DFT results

Q: What does r2SCAN+U give for Cu2MnO24P6V3 (space group P1)?
A: The density of states at the Fermi energy is 0.25 per eV per atom.

Q: What does r2SCAN give for MgHf2Zr3N6 (space group C2/m)?
A: The DOS at E_F with SOC is 0.25 per eV per atom and the binding energy per atom relative to free atoms (SOC included) is 6.78 eV per atom.

Task: estimate the r2SCAN result for Na2BaHgF8 (space group P2/m).
Answer: nearest-neighbour bond length d(Hg–F) 2.09 Å, nearest-neighbour bond length d(Na–F) 2.37 Å and nearest-neighbour bond length d(Ba–F) 2.56 Å

Q: What does r2SCAN+rVV10 shifted to the HSE06 gap give for CsNaPo (space group P4/nmm)?
A: The n_o(589 nm) is 2.43 and the refractive index at 589 nm for light polarized along c is 2.42.

Q: What does r2SCAN give for As3Mn4 (space group C2/m)?
A: The elastic constant C46 is -0.5 GPa.

Q: What does r2SCAN give for Mg4GaSn3 (space group Pmm2) (remark: elastically unstable)?
A: The elastic constant C11 is 82.7 GPa, the elastic constant C12 is 14.7 GPa, the elastic constant C13 is 41.3 GPa, the elastic constant C22 is 80.5 GPa, the elastic constant C23 is 34.4 GPa and the elastic constant C33 is 80.4 GPa.

Q: What does r2SCAN give for Au7Ba2Mg12 (space group P-6)?
A: The plasma frequency is 3.85 eV, the √⟨v_F²⟩ is 5.21 ×10⁵ m/s, the figure of merit ρ_0λ is 19.4 ×10⁻¹⁶ Ω m², the min. plasma freq. is 3.28 eV, the largest principal plasma frequency is 4.80 eV and the resistivity–mean free path product along the best axis is 12.3 ×10⁻¹⁶ Ω m².

Q: What does r2SCAN give for CaAg3Au2 (space group C2/m)?
A: The mean Bader effective charge Q_B of Ca is 1.45 e, the mean Bader effective charge Q_B of Ag is 0.00 e and the mean Bader effective charge Q_B of Au is -0.72 e.

Q: What does r2SCAN give for Cr6FeRh5 (space group Immm)?
A: The nearest-neighbour bond length d(Fe–Rh) is 2.55 Å and the nearest-neighbour bond length d(Cr–Rh) is 2.62 Å.

Task: estimate the r2SCAN result for Au2BiGa (space group C2/m).
Answer: density of states at the Fermi energy 0.39 per eV per atom

Q: What does r2SCAN give for MgZrSn (space group Pnma)?
A: The CIELAB lightness L* is 75, the CIE 1976 a* coordinate is 2, the b* is -4 and the chroma C* is 4.

Task: estimate the r2SCAN shifted to the HSE06 gap + SOC result for CaSn4Te5 (space group I4/mmm).
Answer: computed onset energy in excess of the band gap E_g 0.05 eV, photon energy at which the direct absorption coefficient reaches 10 μm⁻¹ 0.83 eV, coefficient of direct absorption for 589 nm light 90 per μm and photovoltaic efficiency limit of a 0.5 μm film from direct optical transitions 5.4 %